{"formula": "La7Co2In2", "sg": "Cmmm", "xc": "DFT-r2SCAN", "enthalpy of formation [eV per atom]": -0.20}
{"formula": "Li4Sc3PuS8", "sg": "R-3m", "xc": "DFT-r2SCAN", "enthalpy of formation [eV per atom]": -1.98}
{"formula": "V3AlC", "sg": "Cmcm", "xc": "DFT-r2SCAN", "enthalpy of formation [eV per atom]": -0.43}
{"formula": "Ba2CrF6", "sg": "Cmce", "xc": "r2SCAN+U", "enthalpy of formation [eV per atom]": -3.71}
{"formula": "BaMg2Ag4", "sg": "I4/mmm", "xc": "DFT-r2SCAN", "enthalpy of formation [eV per atom]": -0.21}
{"formula": "NaCaInBr4", "sg": "Imma", "xc": "r2SCAN+rVV10", "enthalpy of formation [eV per atom]": -1.66}
{"formula": "Tl3NdPm2S6", "sg": "C2/m", "xc": "r2SCAN+rVV10", "enthalpy of formation [eV per atom]": -1.69}
{"formula": "SrIrAlSi2", "sg": "I-4m2", "xc": "DFT-r2SCAN", "enthalpy of formation [eV per atom]": -0.63}
{"formula": "Li2InBr3", "sg": "P-4m2", "xc": "r2SCAN+rVV10", "enthalpy of formation [eV per atom]": -1.36}
{"formula": "Cs2ZnPdCl6", "sg": "I4/mmm", "xc": "r2SCAN+rVV10", "enthalpy of formation [eV per atom]": -1.61}
{"formula": "SrYSe2", "sg": "R-3m", "xc": "r2SCAN+rVV10", "enthalpy of formation [eV per atom]": -2.19}
{"formula": "InSnCl3", "sg": "R3c", "xc": "r2SCAN+rVV10", "enthalpy of formation [eV per atom]": -1.11}